r2SCAN run on calcite CaCO3 (R-3c) finished: elastic constant (C11) = 160 GPa, elastic constant (C12) = 66.0 GPa, elastic constant (C13) = 60.7 GPa, elastic constant (C33) = 89.5 GPa, elastic constant (C44) = 35.9 GPa, elastic constant (C14) = 21.4 GPa; vs experiment: C11 144 GPa (calcite), C12 55.41 GPa (calcite, single crystal, 298 K), C13 51.1 GPa (calcite), C33 80.1 GPa (calcite, single crystal, 298 K), C44 34.2 GPa (calcite, single crystal, 298 K)
r²SCAN+U run on wilhelmkleinite (ZnFe2(AsO4)2(OH)2) finished: elastic constant (C11) = 208 GPa, elastic constant (C12) = 57.4 GPa, elastic constant (C13) = 89.1 GPa, elastic constant (C22) = 159 GPa, elastic constant (C23) = 55.3 GPa, elastic constant (C33) = 142 GPa
r²SCAN+rVV10 run on C18H16Cl2N2O10 (P-1, #2) finished: elastic constant (C11) = 18.5 GPa, elastic constant (C12) = 7.2 GPa, elastic constant (C13) = 7.2 GPa, elastic constant (C22) = 23.3 GPa, elastic constant (C23) = 10.3 GPa, elastic constant (C33) = 39.0 GPa
r2SCAN run on SrBiIn2O6 (R3, #146) finished: elastic constant (C15) = -6.8 GPa
r²SCAN+U run on MnNb3(PO4)6 (P1) finished: elastic constant (C45) = -6.2 GPa, elastic constant (C46) = -24.4 GPa, elastic constant (C56) = 6.0 GPa
r2SCAN run on Ba4Ag3Au (Pm, #6) finished: elastic constant (C44) = 13.7 GPa, elastic constant (C55) = 12.5 GPa, elastic constant (C66) = 15.4 GPa, elastic constant (C15) = -0.3 GPa, elastic constant (C25) = 0.2 GPa, elastic constant (C35) = 0.5 GPa
r²SCAN+rVV10 run on AgPdSbSe3 (P212121, #19) finished: elastic constant (C11) = 37.4 GPa, elastic constant (C12) = 30.8 GPa, elastic constant (C13) = 34.3 GPa, elastic constant (C22) = 69.2 GPa, elastic constant (C23) = 28.1 GPa, elastic constant (C33) = 50.6 GPa
r2SCAN run on Ti4TaC4 (I4/m, #87) finished: elastic constant (C11) = 468 GPa, elastic constant (C12) = 91.2 GPa, elastic constant (C13) = 116 GPa, elastic constant (C33) = 461 GPa, elastic constant (C44) = 138 GPa, elastic constant (C66) = 173 GPa